Crystal  Space group  Functional  Remark  Highest Γ-point phonon frequency [cm^-1]
tetragonal Sr4BaTe5  I4/mmm, no. 139  r²SCAN+rVV10  without LO-TO splitting  144
rhombohedral BiAgTe2  R-3m, no. 166  r²SCAN+rVV10  has imaginary modes; without LO-TO splitting  120
orthorhombic SrCo2FeP3O12  Imma, no. 74  r²SCAN+U  without LO-TO splitting  1106
orthorhombic BaB2Se4  Cccm, no. 66  r²SCAN+rVV10  without LO-TO splitting  715